Simulation summary

Crystal & Space group & Case & Functional & Formation energy per atom [eV per atom] \\
\hline
MgHgZnTe$_{3}$ & P3m1 & P3m1 ordered phase, 50% dissimilar pairs & DFT (PBEsol) & -0.43 \\